DFT results

Q: What does r²SCAN+rVV10 give for the (001) tetragonal ZrTa<sub>2</sub>C<sub>3</sub> surface [#139] (20.3-Å-thick slab) (remark: doubtful: it includes the strain energy of another functional's geometry)?
A: The E<sub>surf</sub> is 2.06 J/m2.

Q: What does vdW-DF-cx give for the (110) monoclinic Sr<sub>5</sub>N<sub>2</sub>Se<sub>2</sub> surface [#12] (9.2-Å-thick slab) (remark: doubtful: it includes the strain energy of another functional's geometry)?
A: The E<sub>surf</sub> is 0.79 J/m2.

Task: estimate the MACE-MPA-0 (machine-learned potential) result for the (110) tetragonal Ti<sub>4</sub>Ga<sub>5</sub>Sn surface [#83] (17.9-Å-thick slab).
Answer: E<sub>surf</sub> 1.71 J/m2

Task: estimate the SOGGA result for the (10-10) surface of Ca2Pd6Ge3 [P-62m] (12.6 Å film) (remark: doubtful: it includes the strain energy of another functional's geometry).
Answer: E<sub>surf</sub> 1.10 J/m2

Q: What does AM05 give for the (11-20) rhombohedral BaOsF<sub>6</sub> surface [#148] (7.5-Å-thick slab) (remark: doubtful: it includes the strain energy of another functional's geometry)?
A: The E<sub>surf</sub> is 0.24 J/m2.

Q: What does HSE06 hybrid DFT give for the (100) tetragonal SrLaSi<sub>4</sub> surface [#119] (6.6-Å-thick slab) (remark: doubtful: it includes the strain energy of another functional's geometry)?
A: The E<sub>surf</sub> is 0.98 J/m2.

Q: What does r²SCAN+SOC give for the (110) L21 MnCu<sub>2</sub>Al surface (4.1-Å-thick slab) (remark: doubtful: it includes the strain energy of another functional's geometry)?
A: The E<sub>surf</sub> is 1.54 J/m2.

Task: estimate the r2SCAN meta-GGA result for the (010) orthorhombic Mg<sub>2</sub>ZnSi surface [#38] (11.7-Å-thick slab).
Answer: E<sub>surf</sub> 0.95 J/m2